Simulation summary

Task: estimate the DFT (PBEsol) result for rhombohedral AuLaO2 (R-3m) (8 GPa) (remark: without LO-TO splitting).
Answer: maximum zone-center phonon frequency (no LO-TO splitting) 687 cm⁻¹

Q: What does DFT (PBEsol) give for orthorhombic NiPtHf2 (Amm2) (remark: without LO-TO splitting)?
A: The maximum zone-center phonon frequency (no LO-TO splitting) is 196 cm⁻¹.

Task: estimate the hybrid DFT (HSE06) result for hexagonal BaHOCl (P6_3mc) (in the BaHOBr lattice).
Answer: computed energy gap 6.18 eV

Q: What does DFT (r2SCAN) give for hexagonal ZnMgO2 (P-6m2) (4 GPa)?
A: The computed energy gap is 1.85 eV.
Measurements on Mg0.5Zn0.5O (alloy) find a band gap of 4.5 eV (film).

Q: What does DFT (PBEsol) give for orthorhombic SnAg2BaTe4 (I222) (remark: without LO-TO splitting)?
A: The maximum zone-center phonon frequency (no LO-TO splitting) is 181 cm⁻¹.

Q: What does DFT (PBEsol) give for tetragonal TiHfC2 (P4/mmm)?
A: The average electron speed at the Fermi level is 5.182 10⁵ m/s.

Task: estimate the WC result for rhombohedral VBaF6 (R-3m).
Answer: minimum optical phonon frequency ω_min at the Γ point (imaginary modes negative) 10.58 cm⁻¹

Task: estimate the PET-OMat-S (machine-learned potential) result for tetragonal Cu2WTiGe4 (P4mm).
Answer: volume 15.0 Å^3/atom

Q: What does B3LYP give for monoclinic ZnAg2SiSTe3 (Cm)?
A: The computed smallest direct gap is 1.212 eV.

Task: estimate the PET-OMat-S (machine-learned potential) result for rhombohedral AgNi (R-3m) (remark: without LO-TO splitting).
Answer: maximum zone-center phonon frequency (no LO-TO splitting) 256 cm⁻¹

Q: What does hybrid DFT (HSE06) give for LaScCu2O2Te2 (P4mm)?
A: The ΔE_f is -1.92 eV per atom.

Task: estimate the HSEsol result for HgHfPd (P4/nmm).
Answer: DOS near E_F (about ±0.2 eV) 0.413 states/eV per atom